wurtzite AlN (P63mc), Re on Al's site, charge -1, spin 5/2, about C3v symmetry, nucleus: Re with 4 N at 2.09 to 2.15 Å, part of the defect and with the most spin by r²SCAN on HSE06 geometries (remark: transition-metal guests' couplings missed their lab check; the orbital term is left out, and may be large) → anisotropic ¹⁸⁷Re hyperfine constant b (A∥ = a + 2b) -0.77 MHz
zinc-blende SiGe, Re_Si center, an ordered alloy, charge 0, spin 1/2, about D2d symmetry, nucleus: Re with 4 Ge at 2.42 to 2.43 Å, part of the defect and with the most spin by r²SCAN on HSE06 geometries (remark: transition-metal guests' couplings missed their lab check; the orbital term is left out, and may be large) → anisotropic ¹⁸⁷Re hyperfine constant b (A∥ = a + 2b) -125 MHz